First-principles data

formula; symmetry; case; method; remark; result
bare Ir(111) surface; -; "Cl atom (in Cl2Si; bonded to Si) of reacted SiHCl3 (split into Cl2Si (on Ir), H (on Ir) and Cl (on Ir)), surface coverage 0.98 nm⁻²"; r2SCAN on r2SCAN+rVV10 geometries; other products may be lower; "initial-state Bader charge of Cl (no core hole) -0.74 e; QTAIM charge of Cl in the presence of the core hole, including the hole's charge -0.05 e; extra electrons in the adsorbate's Bader volumes with the core hole relative to the ground state (overestimate of charge transfer) 0.81"
the gas-phase ion-pair formation e⁻ + InH(OH) → InH⁺ + OH⁻ + e⁻; -; -; ωB97M-V//ωB97X-D3(BJ); not checked against measurements; thermodynamic threshold energy at 0 K 8.73 eV
a-InGaZnO₄; -; "In atom (bonded to 5 O; to 6 O without the defect; 2.40 Å from the defect) at an O vacancy (charge 0; the missing O was bonded to 2 In and 2 Zn; nearest metals In at 1.7 Å, Zn at 1.8 Å, In at 2.4 Å, Ga at 3.0 Å and Zn at 3.5 Å)"; r²SCAN; "such values missed their lab check, which had only other elements; a learned potential made the glass; includes a lasting rearrangement of the glass"; "¹¹⁵In quadrupolar coupling constant C_Q 191 MHz; asymmetry parameter η of the electric field gradient tensor 0.55"
amorphous indium gallium oxide with an atomic In:Ga ratio of 3:1; -; "In atom (bonded to 5 O; to 7 O without the defect; 3.68 Å from the defect) at interstitial H (charge -1; as H on metal; nearest metals Ga at 1.5 Å, In at 2.3 Å, In at 2.5 Å, In at 3.3 Å and Ga at 3.4 Å)"; r²SCAN; "not checked against measurements; a learned potential made the glass; usually not the lowest form at this charge; includes a lasting rearrangement of the glass; without the cell's charged background, about 0.2 eV higher per unit of positive charge; with the core hole its sign may differ"; "initial-state indium 1s core-electron binding energy minus its mean value in the film without defects -0.16 eV; initial-state In 1s core-level shift (CLS) from the same atom's binding energy in the pristine structure 0.08 eV"
a-Si₃N₄ with an areal density of 4.3 per nm² for NH₂ and 4.3 per nm² for NH; -; methylsilane adsorbed, 1.16 nm² periodic slab model; optB88-vdW//r2SCAN+rVV10; "not checked against measurements; one patch of a glass that a learned potential made; the slab has a lower form"; non-dissociative adsorption energy (negative if bound) -0.48 eV
a 5-atom In cluster on α-cristobalite SiO2(101) with 4.9 single silanols per nm²; -; unreacted with the surface; GGA-PBEsol; "the same calculation in r2SCAN+rVV10 missed its lab check; the flat form isn't level"; energy of the heaped or upright form less the flat-lying form -0.06 eV
loss of one F atom from adsorbed MoOF₃ to the Mo(110) surface, leaving MoOF₂* and F*; -; -; rev-vdW-DF2; this method missed its lab check; activation energy (E_a) relative to the adsorbed reactant state 0.44 eV
monoclinic ZrHfO₄; Pc, no. 7; complex of the Hf vacancy and a H interstitial defect, polar orthorhombic phase, Hf and Zr in alternate (001) planes, charge -3, atom: Zr with 7 O at 1.94 to 2.28 Å, 3.4 Å from the defect; r²SCAN; -; "ground-state partial charge on zirconium from Bader analysis 2.63 e; shift in the QTAIM atomic charge of Zr from its value in the defect-free crystal -0.04 e"
MgO; Fm-3m; Na on Mg's site next to a vacancy of Mg, in the lowest form on its migration path; HSE; "the pair may not be bound; a rival form or path lies close; not checked against measurements"; "V_rel (q = -3, E_F = VBM) 13.7 Å^3; relaxation volume in charge state -3 with the Fermi level at the conduction band minimum -17.3 Å^3"
[Ge(C₂H₃O₂)(OH)₃(H₂O)](aq); -; "trigonal bipyramidal, singlet, ligand bound by 1 carboxyl O; ligand, in any protonation state: acetate"; ωB97M-V/SMD//B3LYP-D4 with no outer waters; -; "orbital energy of the HOMO -10.573 eV; lowest unoccupied molecular orbital (LUMO) energy (state may be diffuse) 0.555 eV; gas-to-solution transfer energy (continuum solvent model) -95.8 kJ/mol; dipole moment μ 4.89 D"
amorphous In-Zn oxide (In:Zn = 5:1); -; "O atom (bonded to 3 In and 1 Zn; 2.71 Å from the defect) at an O vacancy holding one H (charge -1; as H on metal; the missing O was bonded to 3 In; nearest metals In at 1.9 Å, In at 2.0 Å, In at 2.4 Å, In at 2.7 Å and Zn at 4.0 Å)"; HSE06 on r2SCAN geometries; "such values missed their lab check; a learned potential made the glass; the structure isn't a minimum in HSE06; it may ionize in a larger cell; metals trap two of the electrons, and in HSE06 such forms are almost never as stable as charge +1"; nuclear quadrupole coupling constant C_Q of ¹⁷O 3.88 MHz
one Li atom on free-standing monolayer h-BN with a four-atom hole (one N and its three neighbours) whose 6 rim atoms each carry one H; -; -; rev-vdW-DF2 on r2SCAN+rVV10 geometries; not checked against measurements; out-of-plane migration barrier through the layer from the landing site 0.49 eV
the gas-phase reaction Ti(OiPr)4 + H2S → Ti(OiPr)3(SH) + iPrOH; -; -; transition-state theory on ωB97M-V//PBE0-D3(BJ); "not checked against measurements; the saddle lies below the separated products; the barrier from the reactants' complex may be much higher"; "log10 of the effective first-order rate constant in s⁻¹ for 100 Pa of coreactant at 200 °C -2.2; log10 of the effective first-order rate constant in s⁻¹ for 100 Pa of coreactant at 300 °C -1.5; log10 of the effective first-order rate constant in s⁻¹ for 100 Pa of coreactant at 400 °C -1.0"
dissociation of adsorbed CH₃NH₂ into adsorbed CH₃NH and H on the Hf/N-terminated HfN(100) surface; -; -; rev-vdW-DF2; "this method missed its lab check; the program warned about an electronic state; the barrier may be too low, as DFT didn't follow the whole path"; "activation energy (E_a) relative to the adsorbed reactant state 1.07 eV; apparent activation energy relative to the gas-phase reactant -0.14 eV"
amorphous indium zinc oxide with an atomic In:Zn ratio of 1:1; -; "Zn atom (bonded to 4 O; 2.81 Å from the defect) at an O vacancy holding one H (charge +1; as H on metal; the missing O was bonded to 3 In and 1 Zn; nearest metals In at 2.0 Å, In at 2.3 Å, In at 2.5 Å, Zn at 2.6 Å and Zn at 2.6 Å)"; HSE06 on r2SCAN geometries; "such values missed their lab check; a learned potential made the glass"; QCC C_Q for Zn-67 -21.4 MHz
zinc-blende SiGe; -; Br interstitial defect, ordered alloy, at the energy minimum of the migration path; HSE; "a rival form or path lies close; not checked against measurements"; "V_rel (q = -1, E_F = VBM) 23.5 Å^3; relaxation volume in charge state -1 with the Fermi level at the conduction band minimum 26.3 Å^3"